Calculated properties

When Fe on Ga's site next to O on N's site in wurtzite GaN (space group P63mc) (charge 0, spin 2, about Cs symmetry, nucleus: Ga with 4 N at 1.92 to 1.96 Å, 3.12 Å from the atom with the most spin, mean of 2 alike) is calculated with DD-PBE0 on HSE06 geometries (remark: the isotropic part lacks core polarization), the ⁶⁹Ga isotropic hyperfine coupling is 11.1 MHz and the axial hyperfine coupling constant b of ⁶⁹Ga (with A∥ = a + 2b) is 0.87 MHz. When Zr_Ga in zinc blende gallium arsenide (charge 0, spin 1/2, about D2 symmetry, nucleus: Ga with 4 As at 2.44 to 2.46 Å, 4.06 Å from the atom with the most spin, mean of 4 alike) is calculated with DD-PBE0 on HSE06 geometries (remark: the isotropic part lacks core polarization), the ⁶⁹Ga isotropic hyperfine coupling is 158 MHz and the axial hyperfine coupling constant b of ⁶⁹Ga (with A∥ = a + 2b) is 3.04 MHz. We ran HSE06 on the Ti_Ga–Va_Ga pair in beta-gallium oxide (charge +1, spin 1/2, on the Ga site with 4 O at a mean 1.84 Å and the Ga site with 4 O at a mean 1.84 Å, about C2 symmetry, nucleus: Ga with 6 O at 1.91 to 2.09 Å, 4.48 Å from the atom with the most spin, mean of 2 alike) (remark: the ground state is unsure; may be spin-contaminated; the isotropic part lacks core polarization) and found that its ⁶⁹Ga isotropic hyperfine coupling is 33.1 MHz and its axial hyperfine coupling constant b of ⁶⁹Ga (with A∥ = a + 2b) is -0.17 MHz.